Calculated properties

Formula  Symmetry  Method  Formation enthalpy [eV/atom]
2H-CuAlO2  P63/mmc  r²SCAN0  -2.38